formula & space group & method & enthalpy of formation [eV per atom] \\
\hline
L21 Ni2VAl & - & r2SCAN meta-GGA & -0.40 \\
La5As4S & Immm & r2SCAN meta-GGA & -1.98 \\
Rh3ZnB & Pm-3m, #221 & r2SCAN meta-GGA & -0.22 \\
TaGeSi & P3_212, #153 & r2SCAN meta-GGA & -0.30 \\
InSbSe3 & P2_1/m, #11 & r²SCAN+rVV10 & -0.48 \\
Ti4MoCo3 & P4/mmm & r2SCAN meta-GGA & -0.32 \\
Tm3Pt & Pnma, #62 & r2SCAN meta-GGA & -0.83 \\
ZrNbO4F & P2221 & r2SCAN meta-GGA & -3.34 \\
Ti6Ga2O & Fm-3m, #225 & r2SCAN meta-GGA & -0.95 \\
Nd5AsS5 & C2/m, #12 & r2SCAN meta-GGA & -2.24 \\
Li3ScBi2 & P-3m1, #164 & r2SCAN meta-GGA & -0.69 \\
Zr2Fe3Ni4 & C2/m & r²SCAN+rVV10 & -0.25 \\